Computed values

At the r2SCAN+rVV10 level, the reaction Ti(NMe2)3* → Ti(NMe2)2* + NMe2* (further dissociation; following Ti(NMe2)4 → Ti(NMe2)3* + NMe2*; the grafted Ti is bonded to three Al of the surface) on uncovered Al(111) surface (1.10 nm² cell) (remark: not checked against measurements; a structure isn't fully relaxed) shows a barrier height of 0.86 eV and a reverse barrier of 0.05 eV.

According to rev-vdW-DF2//r2SCAN+rVV10, the reaction F* + H* → HF(g) (recombinative desorption) at facing atoms of two dimer rows (Ge-F and Sn-H) on otherwise clean Ge(001)-(2×1) surface (2.56 nm² cell) (remark: r2SCAN+rVV10 missed its lab check on barriers) has a barrier height of 1.15 eV and a reverse reaction barrier relative to the adsorbed product state of 0.77 eV.